Simulation summary

an unsupported ultrathin film of rutile-phase GeO$_{2}$ (P42/mnm) consisting of 6 cation planes parallel to (110) (2 Sc_Ge and 1 V_O in a bare 2×1 cell of 36 Å², dopants in the first subsurface cation layer) was studied in r2SCAN on r2SCAN+rVV10 geometries (remark: the same calculation in r2SCAN+rVV10 missed its lab check), where its energy of segregation from the centre of the film (negative if favourable) equals -0.237 eV per Sc.
Within r2SCAN+rVV10//rev-vdW-DF2, the elementary step RuH* + H* ⟶ Ru* + H$_{2}$* on Al/Ru-terminated RuAl(110) (remark: the same calculation in rev-vdW-DF2 missed its lab check; the path's real top is probably higher; only an estimate, as no saddle converged; the slab's lower magnetic state isn't used) is found to have an E$_{a}$ relative to separately adsorbed reactants of 1.01 eV.